DFT results

According to r2SCAN+rVV10//rev-vdW-DF2, the reaction Ti(CH3CH(CH3)O)4* → Ti(CH3CH(CH3)O)3* + CH3CH(CH3)O* on Si-terminated C54-TiSi2(111) precovered with 2.8 CH3CH(CH3)O per nm² (1.82 nm² cell) (remark: the same calculation in rev-vdW-DF2 missed its lab check on clean surfaces' barriers; the surface itself rearranges; the search may have missed a lower arrangement of the layer) has an energy barrier for the surface reaction from the adsorbed initial state of 1.26 eV and a saddle-point energy with respect to the gaseous reactant of 0.22 eV.